Within harmonic transition-state theory on RPBE//rev-vdW-DF2, the reaction PtO(MeCp)* → PtO* + (MeCp)* on Pt(111) (remark: the barrier may be far too high, as the path may not begin at the reactant's lowest pose) is found to have a base-10 logarithm of the per-site reverse rate constant in s⁻¹ at 300 °C and unit coverages of 4.2.